First-principles data

an isolated pair of neutral V and Rb atoms (lowest electronic state found, head-on collision, by centre-of-mass energy) was studied in scalar-relativistic ωB97M-V (remark: not checked against measurements), where its distance of closest approach at 1000 eV equals 0.565 Å and its distance of closest approach at 3000 eV equals 0.3898 Å.
Within HSE06-D3(BJ)//r2SCAN+rVV10, the etch step (*O)2Si(OH)2 + H3PO4(g) → (*O)Si(OH)2(OPO(OH)2) + *OH (H3PO4 breaking the Si-O back bond; once the site has reacted with 1 H2O) on α-cristobalite SiO2(101) with 4.9 single silanols per nm² (1.63 nm² cell) (remark: not checked against measurements) is found to have an adsorption energy before reaction (negative if bound) of -1.56 eV, a ΔE_rxn (separated reactants → product) of -0.84 eV and a reaction energy relative to the separated reactants, at the most favorable site found of -1.25 eV.
Within PBE0-D3(BJ)//ωB97X-D3(BJ), the gas-phase reaction HfCpCl3 + Si(OH)(CH3)(OSiH3)2 → Hf(OSi(CH3)(OSiH3)2)Cl3 + CpH (second reactant: a molecular model of a silanol beside a methyl; surface modeled: a low-k organosilicate) (remark: not checked against measurements; another of the model's groups binds in the highest saddle, which may lie too low) is found to have an enthalpic barrier at 298 K from infinitely separated reactants along the singlet reaction path of 42.2 kJ mol⁻¹.
The reaction In(CF3COO)3* + 3 H* (on O) → In vacancy holding 3 H + In(CF3COO)3(g) at a top In atom (originally bonded to 5 O) on pristine bixbyite In2O3(111) surface (1.78 nm² surface cell) was studied in HSE06-D3(BJ)//r2SCAN+rVV10 (remark: not checked against measurements; a state may be metastable), where its energy cost of releasing the etch product from the surface into the gas phase equals 4.58 eV.
Within r2SCAN+rVV10//rev-vdW-DF2, the reaction cyclo[CH(SiH2)CHCHCHCH]* → cyclo[CH(SiH)CHCHCHCH]* + H* on Si-terminated IrSi(011) (axes b < a < c) (remark: the same calculation in rev-vdW-DF2 missed its lab check) is found to have an intrinsic activation energy of the surface step, from the adsorbed reactant of 0.22 eV.
An O atom (bonded to 1 In, 1 Ga and 2 Zn; 3.72 Å from the defect) at interstitial H (charge -1; as a hydroxyl; nearest metals Ga at 2.5 Å, In at 2.8 Å, Zn at 2.8 Å, Zn at 3.2 Å and Ga at 3.3 Å) in In-Ga-Zn oxide (amorphous, 3:1:2 metal atomic ratio) was studied in DFT (r2SCAN) (remark: such values missed their lab check; a learned potential made the glass; it may ionize in a larger cell; metals trap two of the electrons, and in HSE06 such forms are almost never as stable as charge +1; the sign means little, as η is near 1), where its oxygen-17 quadrupolar coupling C_Q equals 1.84 MHz and its EFG asymmetry parameter η equals 0.94.
Within HSE06 ΔSCF on r2SCAN geometries, interstitial C in monoclinic ZrO2 in P21/c (charge +4, atom: Zr with 7 O at 2.00 to 2.54 Å and 1 C at 2.76 Å, 2.8 Å from the defect) (remark: such values missed their lab check, which had only other elements) is found to have a change in zirconium 3d binding energy from its perfect-crystal value of 1.05 eV.
HCl* dissociation to Cl* and H* on the Ir(111) surface was studied in harmonic transition-state theory on optB88-vdW//rev-vdW-DF2 (remark: the same calculation in rev-vdW-DF2 missed its lab check on barriers), where its log10 k_fwd (s⁻¹) at 200 °C equals 11.8, its log10 k_fwd (s⁻¹) at 300 °C equals 11.8, its log10 k_fwd (s⁻¹) at 400 °C equals 11.8, its log10 of the site-normalized backward rate constant in s⁻¹ at unit coverages, 300 °C equals 3.6 and its log10 γ at 300 °C, γ = reaction probability per gas-surface collision equals -0.2.
Within hybrid DFT (HSE06), the carbon interstitial (C_i) in orthorhombic GeAsSe in Pnna (atoms exchanged with reservoirs of the pure elements) (remark: a lower state may be missing; not checked against measurements) is found to have a formation energy with the Fermi level at midgap of 3.35 eV, a favored charge state for the Fermi level at the gap center of 0.00 e, a formation energy in the +1 charge state with the Fermi level at the valence band maximum of 2.39 eV, a formation energy in the 0 charge state with the Fermi level at the valence band maximum of 3.35 eV and a formation energy in the -2 charge state with the Fermi level at the valence band maximum of 6.94 eV.
A Ga atom (neighbours O at 1.86, 1.93, 1.96 and 2.04 Å; nearest metal Zn at 2.90 Å; 1.7 Å from the defect) at an O vacancy (charge +1; the missing O was bonded to 3 In and 1 Ga; nearest metals Ga at 1.7 Å, In at 2.2 Å, In at 2.5 Å, In at 2.9 Å and In at 3.4 Å) in In-Ga-Zn oxide (amorphous, 3:1:1 metal atomic ratio) was studied in HSE06 on r2SCAN geometries (remark: a learned potential made the glass; this form is never the stable one in HSE06), where its s-like net spin within the atom's PAW radius equals 0.041 electrons, its p-orbital spin population in the atom's PAW sphere equals 0.055 electrons and its d-orbital spin population in the atom's PAW sphere equals 0.011 electrons.
the gas-phase reaction SiMe3(NEt2) + NH3 → SiMe2(NH2)(NEt2) + CH4 was studied in ωB97M-V//PBE0-D3(BJ) (remark: not checked against measurements; the barrier from the reactants' complex may be much higher), where its ΔH^‡ at 298 K for one step, referenced to isolated reactants equals 212.2 kJ mol⁻¹, its ΔG‡ (298 K, 1 bar), one step, relative to separated reactants equals 261 kJ mol⁻¹, its ΔG‡ (500 K, 1 bar), one step, relative to separated reactants equals 294 kJ mol⁻¹ and its ΔG‡ (700 K, 1 bar), one step, relative to separated reactants equals 326 kJ mol⁻¹.
Within r2SCAN + Boltzmann transport with a constant relaxation time, tetragonal Pd5InAs in P4/mmm (structure optimized with r2SCAN) (remark: this method missed its lab check on Hall coefficients for a constant mean free path; a component's sign depends on the scattering that is assumed) is found to have an ordinary RH at 295 K (H ∥ a, low-field limit, negative if electron-like) of 2.42 ×10⁻¹⁰ m³/C, a 295 K low-field ordinary Hall coefficient (B along c, electrons negative, holes positive) of 4.27 ×10⁻¹⁰ m³/C and an ordinary ⟨RH⟩ (295 K, B → 0, orientation average) of 3.04 ×10⁻¹⁰ m³/C.